According to optB88-vdW//rev-vdW-DF2, the reaction Ti(CH3CH(CH3)O)2* + H* → Ti(CH3CH(CH3)O)* + CH3CH(CH3)OH* on N/Ti-terminated TiN(100) (remark: the same calculation in rev-vdW-DF2 missed its lab check) has an activation barrier from reactants adsorbed at infinite separation of 2.46 eV.
At the r2SCAN+rVV10 level, one Kr atom in fluorinated silicate glass (SiOF) containing 7 at.% F (Si36F8O68 cell) (at rest in the deepest energy well of a single cell, centered 2.99 Å from the closest atom of the undisturbed matrix, with a closest contact of 3.12 Å between Kr and F) (remark: the glass is a bond-switching model) shows a Bader topological charge of Kr of 0.02 e, a maximum atomic displacement of the glass of 0.14 Å and a distortion energy of the glass matrix of 0.02 eV.